DFT results

| formula | symmetry | functional | result |
|---|---|---|---|
| C3NO2Ti6 | C2/m | r²SCAN | unscreened plasma energy of free electrons 4.32 eV; least unscreened plasma energy over polarisations 3.17 eV; lowest plasmon 12.06 eV; plasmonic quality −ε1/ε2 at 633 nm 0.68; sunlight absorbed by an opaque piece 42 %; daylight through a 10 nm film 58 % |
| C3NTa4 | Pm-3m | r²SCAN | unscreened plasma energy of free electrons 8.56 eV; plasmonic quality −ε1/ε2 at 633 nm 2.3; sunlight absorbed by an opaque piece 22 %; daylight through a 10 nm film 44 %; mean interband ε2 from 800 to 2500 nm 26 |
| Mg8Sr3Zn3 | Immm | r²SCAN | unscreened plasma energy of free electrons 4.11 eV; least unscreened plasma energy over polarisations 3.54 eV; lowest plasmon 9.96 eV; plasmonic quality −ε1/ε2 at 633 nm 1.2; sunlight absorbed by an opaque piece 26 %; daylight through a 10 nm film 32 % |
| Au4Pd3Zn4 | Immm | r²SCAN | unscreened plasma energy of free electrons 6.79 eV; least unscreened plasma energy over polarisations 6.55 eV; plasmonic quality −ε1/ε2 at 633 nm 1.5; sunlight absorbed by an opaque piece 25 %; daylight through a 10 nm film 42 %; width of hyperbolic range 0.00 eV |
| HoPo | Fm-3m | r2SCAN+rVV10 | unscreened plasma energy of free electrons 5.59 eV; lowest plasmon 13.58 eV; plasmonic quality −ε1/ε2 at 633 nm 0.40; sunlight absorbed by an opaque piece 46 %; daylight through a 10 nm film 71 %; mean interband ε2 from 800 to 2500 nm 5.7 |
| BiIn2 | Fmmm | r2SCAN+rVV10 | unscreened plasma energy of free electrons 8.27 eV; least unscreened plasma energy over polarisations 7.35 eV; lowest plasmon 11.43 eV; plasmonic quality −ε1/ε2 at 633 nm 0.86; sunlight absorbed by an opaque piece 19 %; daylight through a 10 nm film 9 % |
| BiIn2O8W | Cmmm | r²SCAN | unscreened plasma energy of free electrons 2.87 eV; least unscreened plasma energy over polarisations 0.09 eV; lowest plasmon 1.38 eV; interband onset 1.77 eV; width of clear window above plasmon 0.40 eV; sunlight absorbed by an opaque piece 73 % |
| AsSeSi2Th4 | I4/mmm | r2SCAN+rVV10 | unscreened plasma energy of free electrons 4.30 eV; lowest plasmon 14.37 eV; sunlight absorbed by an opaque piece 54 %; daylight through a 10 nm film 38 %; width of hyperbolic range 0.00 eV; mean interband ε2 from 800 to 2500 nm 12 |
| GaGe2LaPd | I-4m2 | r²SCAN | unscreened plasma energy of free electrons 3.13 eV; least unscreened plasma energy over polarisations 3.01 eV; lowest plasmon 14.47 eV; sunlight absorbed by an opaque piece 40 %; daylight through a 10 nm film 19 %; width of hyperbolic range 0.00 eV |
| Ge4IrLa2Zn3 | P-4m2 | r²SCAN | unscreened plasma energy of free electrons 3.93 eV; least unscreened plasma energy over polarisations 3.18 eV; lowest plasmon 14.67 eV; plasmonic quality −ε1/ε2 at 633 nm 0.17; sunlight absorbed by an opaque piece 39 %; daylight through a 10 nm film 22 % |
| Au5Y2Zn5 | Pmmm | r²SCAN | unscreened plasma energy of free electrons 4.93 eV; least unscreened plasma energy over polarisations 4.14 eV; lowest plasmon 9.80 eV; plasmonic quality −ε1/ε2 at 633 nm 0.98; sunlight absorbed by an opaque piece 32 %; daylight through a 10 nm film 44 % |
| LaMg9Rh2 | I41/amd | r²SCAN | unscreened plasma energy of free electrons 2.80 eV; lowest plasmon 11.27 eV; plasmonic quality −ε1/ε2 at 633 nm 0.54; sunlight absorbed by an opaque piece 32 %; daylight through a 10 nm film 28 %; width of hyperbolic range 0.00 eV |
| Pt4Ti3Zn2 | C2/m | r²SCAN | unscreened plasma energy of free electrons 2.98 eV; least unscreened plasma energy over polarisations 2.56 eV; lowest plasmon 13.28 eV; sunlight absorbed by an opaque piece 45 %; daylight through a 10 nm film 26 %; width of hyperbolic range 0.00 eV |
| AgLa2Pd3Sb4 | P-4m2 | r²SCAN | unscreened plasma energy of free electrons 3.34 eV; least unscreened plasma energy over polarisations 2.97 eV; lowest plasmon 13.77 eV; sunlight absorbed by an opaque piece 47 %; daylight through a 10 nm film 25 %; width of hyperbolic range 0.00 eV |
| Pt2Bi3Te | P-3m1 | r2SCAN+rVV10 | unscreened plasma energy of free electrons 4.60 eV; least unscreened plasma energy over polarisations 3.98 eV; lowest plasmon 16.91 eV; plasmonic quality −ε1/ε2 at 633 nm 0.52; sunlight absorbed by an opaque piece 32 %; daylight through a 10 nm film 23 % |
| MgRh2Ir | Imm2 | r²SCAN | unscreened plasma energy of free electrons 5.68 eV; least unscreened plasma energy over polarisations 3.79 eV; plasmonic quality −ε1/ε2 at 633 nm 0.29; sunlight absorbed by an opaque piece 29 %; daylight through a 10 nm film 13 %; width of hyperbolic range 0.00 eV |
| AsLaNRh | P4/nmm | r²SCAN | unscreened plasma energy of free electrons 2.23 eV; least unscreened plasma energy over polarisations 1.92 eV; lowest plasmon 15.23 eV; sunlight absorbed by an opaque piece 63 %; daylight through a 10 nm film 46 %; width of hyperbolic range 0.00 eV |
| LaNi4Au | F-43m | r²SCAN | unscreened plasma energy of free electrons 2.98 eV; lowest plasmon 11.79 eV; plasmonic quality −ε1/ε2 at 633 nm 0.26; sunlight absorbed by an opaque piece 40 %; daylight through a 10 nm film 21 %; mean interband ε2 from 800 to 2500 nm 40 |
| CMg2ScSn | P4/mmm | r²SCAN | unscreened plasma energy of free electrons 4.56 eV; least unscreened plasma energy over polarisations 3.98 eV; lowest plasmon 15.03 eV; plasmonic quality −ε1/ε2 at 633 nm 0.27; sunlight absorbed by an opaque piece 46 %; daylight through a 10 nm film 41 % |
| YAl6 | P4/nbm | r²SCAN | unscreened plasma energy of free electrons 4.70 eV; least unscreened plasma energy over polarisations 2.99 eV; lowest plasmon 14.60 eV; plasmonic quality −ε1/ε2 at 633 nm 0.03; sunlight absorbed by an opaque piece 31 %; daylight through a 10 nm film 11 % |
| Ta4Nb3Mn | P4/mmm | r²SCAN | unscreened plasma energy of free electrons 6.75 eV; least unscreened plasma energy over polarisations 4.58 eV; lowest plasmon 21.54 eV; plasmonic quality −ε1/ε2 at 633 nm 0.23; sunlight absorbed by an opaque piece 34 %; daylight through a 10 nm film 22 % |
| Au4InSrZn | I-4m2 | r²SCAN | unscreened plasma energy of free electrons 5.40 eV; least unscreened plasma energy over polarisations 5.32 eV; lowest plasmon 9.82 eV; plasmonic quality −ε1/ε2 at 633 nm 0.63; sunlight absorbed by an opaque piece 31 %; daylight through a 10 nm film 22 % |
| La5Pt2Rh2 | Cmce | r²SCAN | unscreened plasma energy of free electrons 2.22 eV; least unscreened plasma energy over polarisations 1.74 eV; lowest plasmon 11.14 eV; plasmonic quality −ε1/ε2 at 633 nm 0.16; sunlight absorbed by an opaque piece 41 %; daylight through a 10 nm film 27 % |
| Ca2PdGa3 | Fmmm | r²SCAN | unscreened plasma energy of free electrons 5.06 eV; least unscreened plasma energy over polarisations 4.40 eV; lowest plasmon 12.15 eV; plasmonic quality −ε1/ε2 at 633 nm 0.45; sunlight absorbed by an opaque piece 35 %; daylight through a 10 nm film 35 % |
| MgNi2Sc | Fm-3m | r²SCAN | unscreened plasma energy of free electrons 6.34 eV; lowest plasmon 13.95 eV; plasmonic quality −ε1/ε2 at 633 nm 0.46; sunlight absorbed by an opaque piece 35 %; daylight through a 10 nm film 44 %; mean interband ε2 from 800 to 2500 nm 14 |
| DyRhBi | P-62m | r²SCAN | unscreened plasma energy of free electrons 2.27 eV; least unscreened plasma energy over polarisations 1.97 eV; lowest plasmon 14.65 eV; sunlight absorbed by an opaque piece 51 %; daylight through a 10 nm film 30 %; width of hyperbolic range 0.00 eV |
| BPd3Pt | Immm | r²SCAN | unscreened plasma energy of free electrons 5.08 eV; least unscreened plasma energy over polarisations 4.82 eV; lowest plasmon 23.35 eV; plasmonic quality −ε1/ε2 at 633 nm 0.52; sunlight absorbed by an opaque piece 35 %; daylight through a 10 nm film 29 % |
| PtRh3Zn4 | R-3m | r²SCAN | unscreened plasma energy of free electrons 6.43 eV; least unscreened plasma energy over polarisations 6.26 eV; lowest plasmon 19.26 eV; plasmonic quality −ε1/ε2 at 633 nm 0.07; sunlight absorbed by an opaque piece 37 %; daylight through a 10 nm film 27 % |
| CuIn2Ni3Zr2 | P3m1 | r²SCAN | unscreened plasma energy of free electrons 3.56 eV; least unscreened plasma energy over polarisations 2.58 eV; lowest plasmon 13.57 eV; sunlight absorbed by an opaque piece 48 %; daylight through a 10 nm film 22 %; width of hyperbolic range 0.00 eV |
| Bi2CaMg | I4/mmm | r2SCAN+rVV10 | unscreened plasma energy of free electrons 4.38 eV; least unscreened plasma energy over polarisations 0.50 eV; lowest plasmon 1.67 eV; width of clear window above plasmon 0.00 eV; sunlight absorbed by an opaque piece 50 %; daylight through a 10 nm film 36 % |
| Ga4In3Pd4 | Immm | r²SCAN | unscreened plasma energy of free electrons 5.79 eV; least unscreened plasma energy over polarisations 5.35 eV; lowest plasmon 13.30 eV; plasmonic quality −ε1/ε2 at 633 nm 0.63; sunlight absorbed by an opaque piece 30 %; daylight through a 10 nm film 25 % |
| P3Pd4Y2 | I-4m2 | r²SCAN | unscreened plasma energy of free electrons 2.90 eV; least unscreened plasma energy over polarisations 0.88 eV; lowest plasmon 16.38 eV; sunlight absorbed by an opaque piece 49 %; daylight through a 10 nm film 29 %; width of hyperbolic range 0.17 eV |